- Zn4S3Se in Pmm2: SOGGA lowest optical phonon at the zone centre (negative if imaginary) 61.95 cm⁻¹, mean electronic relative permittivity 6.423, long-wavelength refractive index (mean over directions) 2.534
- Mg2LaZn2 in I4/mmm, No. 139, -1% (110) biaxial strain: DFT-HSE06 lowest optical phonon at the zone centre (negative if imaginary) 94.72 cm⁻¹